Calculated properties

Compound, System, Functional, Remark, "Core-level Ta 4f7/2 binding-energy shift (relative to Ta bonded to 5 N in gaseous Ta(NMe2)5, after adding the adsorbate-free surface's work function) [eV]"
"distorted, bare (100) slab of cubic TaN", "Ta atom (bonded to 5 N, and to N of the surface) of intact adsorbed Ta(NMe2)5, coverage 0.65 per nm²", RPBE ΔSCF on r²SCAN+rVV10 geometries, "not checked against measurements; the thin slab distorts; the surface is metastable, as it has a lower form; partly dissociated, with a bond stretched by over 18%; the slab is probably too thin, so it may be 0.4 eV off; less sure for a transition metal in a compound", -1.55